Computed values

compound	symmetry	system	theory	computed electronic band gap [eV]
TaNbN2	Cm	at 3 GPa	PBEsol	0.00